{"compound": "clean copper (111) surface", "system": "ordered monolayer of the phosphonic acid C10H6F17O3P (R-PO(OH)2 → RPO3* + H2, R = 1H,1H,2H,2H-perfluorodecyl), molecules packed at 3.64 per nm², 2 to a cell", "method": "optB88-vdW on rev-vdW-DF2 geometries", "remark": "not checked against measurements; noisy by about 0.05 eV", "work function of the uncoated surface [eV]": 5.06}
{"compound": "clean gold (111) surface", "system": "ordered monolayer of the thiol C11H24S (R-SH → RS* + ½ H2, R = undecyl), molecules packed at 5.49 per nm², 2 to a cell", "method": "r2SCAN+rVV10 on rev-vdW-DF2 geometries", "remark": "not checked against measurements; without the herringbone reconstruction", "work function of the uncoated surface [eV]": 5.28}
{"compound": "clean molybdenum (110) surface", "system": "ordered monolayer of the phosphonic acid C12H27O3P (R-PO(OH)2 → RPO3* + H2, R = dodecyl), molecules packed at 4.09 per nm², 2 to a cell", "method": "optB88-vdW on rev-vdW-DF2 geometries", "remark": "not checked against measurements; noisy by about 0.05 eV", "work function of the uncoated surface [eV]": 4.85}
{"compound": "bare W(110)", "system": "ordered monolayer of the alkyne C12H5F17 (R-C≡CH → RCC* + ½ H2, R = 1H,1H,2H,2H-perfluorodecyl), 3.54 molecules per nm², 1 per cell", "method": "optB88-vdW on rev-vdW-DF2 geometries", "remark": "not checked against measurements; noisy by about 0.05 eV", "work function of the uncoated surface [eV]": 5.05}
{"compound": "clean silver (111) surface", "system": "ordered monolayer of the thiol C8H18S (R-SH → RS* + ½ H2, R = octyl), molecules packed at 3.97 per nm², 2 to a cell", "method": "BEEF-vdW on rev-vdW-DF2 geometries", "remark": "not checked against measurements", "work function of the uncoated surface [eV]": 4.67}
{"compound": "clean ruthenium (0001) surface", "system": "ordered monolayer of the phosphonic acid C6H7O3P (R-PO(OH)2 → RPO3* + H2, R = phenyl), molecules packed at 3.17 per nm², 1 to a cell", "method": "optB88-vdW on rev-vdW-DF2 geometries", "remark": "not checked against measurements; noisy by about 0.05 eV", "work function of the uncoated surface [eV]": 5.32}
{"compound": "clean tantalum (110) surface", "system": "ordered monolayer of the carboxylic acid C9H18O2 (R-COOH → RCOO* + ½ H2, R = octyl), molecules packed at 5.21 per nm², 2 to a cell", "method": "BEEF-vdW on rev-vdW-DF2 geometries", "remark": "not checked against measurements", "work function of the uncoated surface [eV]": 5.01}
{"compound": "clean cobalt (0001) surface", "system": "ordered monolayer of the carboxylic acid C3H6O2 (R-COOH → RCOO* + ½ H2, R = ethyl), molecules packed at 5.44 per nm², 2 to a cell", "method": "optB88-vdW on rev-vdW-DF2 geometries", "remark": "not checked against measurements; noisy by about 0.05 eV", "work function of the uncoated surface [eV]": 5.22}
{"compound": "bare Ir(111)", "system": "ordered monolayer of the thiol C8H18S (R-SH → RS* + ½ H2, R = octyl), 5.24 molecules per nm², 1 per cell", "method": "rev-vdW-DF2", "remark": "not checked against measurements", "work function of the uncoated surface [eV]": 5.79}